Computed values

Formula & Space group & Functional & Shear modulus (Hill average) [GPa] & Young's modulus (Hill average) [GPa] & Elastic constant C11 [GPa] & Elastic constant C12 [GPa] & Elastic constant C44 [GPa] & Poisson's ratio (Hill average) \\
\hline
half-Heusler LiAlSn & F-43m & DFT-LDA & 35.27 & 85.98 & 86.46 & 33.21 & 42.58 & 0.219 \\